Computed values

Q: What does DFT-PBEsol give for monoclinic MgGeZn2O4 (Pm) (lattice fixed to that of MgCdZn2O4)?
A: The average nearest-neighbor distance is 1.977 Å and the ⟨dNN⟩ (Ge site, 4-fold coordination) is 2.067 Å.

Q: What does DFT-PBE give for a sheet of Y2Se3 (on the lattice of Bi2Se3)?
A: The average nearest-neighbor distance is 2.822 Å, the thickness between the outermost atoms is 6.418 Å and the ⟨dNN⟩ (Y site, 6-fold coordination) is 2.909 Å.

Task: estimate the DFT-PBEsol result for trigonal calcium metaantimonate (CaSb2O6) (P-31m) (lattice fixed to that of PbSb2O6).
Answer: average nearest-neighbor distance 2.079 Å and ⟨dNN⟩ (Ca site, 6-fold coordination) 2.519 Å

Task: estimate the DFT-r2SCAN result for trigonal indium phosphate (InPO4) (P3_121) (+1.5% shear, axes [1-100] and [11-20]).
Answer: average nearest-neighbor distance 1.619 Å, shortest bond length from In to its first coordination sphere 2.030 Å and longest In–neighbour distance in the first coordination sphere 2.063 Å

Q: What does DFT-PBEsol give for tetragonal lead zirconium selenide Pb3Zr2Se7 (I4/mmm) (lattice fixed to that of Pb3Zr2Te7)?
A: The average nearest-neighbor distance is 2.844 Å and the average first-shell bond length around the Se site is 2.736 Å.

Task: estimate the DFT-PBEsol result for rhombohedral indium aluminum arsenide In3AlAs4 (R3m) (ε_biax = -2.4% in the (0001) plane, all other strains zero).
Answer: average nearest-neighbor distance 2.526 Å, shortest bond length from In to its first coordination sphere 2.570 Å and longest In–neighbour distance in the first coordination sphere 2.616 Å

Task: estimate the DFT-PBEsol result for hexagonal silica (SiO2) (P6_222) (ε_biax = +2.4% in the (0001) plane, all other strains zero).
Answer: average nearest-neighbor distance 1.634 Å, shortest bond length from O to its first coordination sphere 1.634 Å and longest O–neighbour distance in the first coordination sphere 1.634 Å

Task: estimate the DFT-PBE result for NiSi (Pmmn) (+3.6% biaxial strain in the (001) plane, other dimensions held).
Answer: average nearest-neighbor distance 2.355 Å, shortest bond length from Ni to its first coordination sphere 2.355 Å and longest Ni–neighbour distance in the first coordination sphere 2.755 Å

Q: What does DFT-PBEsol give for trigonal HgCoOSe (P3m1) (remark: not the ground state)?
A: The average nearest-neighbor distance is 2.188 Å, the lattice parameter along the a axis is 2.961 Å, the length of lattice vector c is 8.921 Å and the ⟨dNN⟩ (Co site, 3-fold coordination) is 1.830 Å.

Task: estimate the DFT-PBEsol result for orthorhombic Pt-Sn compound PtSn4 (Ccce) (ε_biax = +2% in the (001) plane, all other strains zero).
Answer: average nearest-neighbor distance 2.810 Å, shortest bond length from Sn to its first coordination sphere 2.810 Å and longest Sn–neighbour distance in the first coordination sphere 3.101 Å

Task: estimate the DFT-PBEsol result for monoclinic palladium selenate (PdSeO4) (C2/c) (+1.2% shear, axes [100] and [010]).
Answer: average nearest-neighbor distance 1.741 Å, shortest bond length from O to its first coordination sphere 1.689 Å and longest O–neighbour distance in the first coordination sphere 1.695 Å

Q: What does DFT-PBE give for rhombohedral Zr6CN3 (R3) (ε = +2.25% along [0001], all other strain components zero)?
A: The average nearest-neighbor distance is 2.295 Å, the shortest bond length from Zr to its first coordination sphere is 2.289 Å and the longest Zr–neighbour distance in the first coordination sphere is 2.341 Å.